Simulation summary

Calculations on the H-decorated V_O near the interface of SiO₂ on the polar faces of 4H-polytype SiC (in a-SiO₂ 3.1 Å from interface 1, the Si-face 4H-SiC(0001)/a-SiO₂ interface) with HSE06 (remark: one site in one model; the passivant doesn't stay bonded at the defect; not checked against measurements) yield a dissociation energy for release of a free H atom, defect charge q = +2 in both initial and final states of 2.01 eV.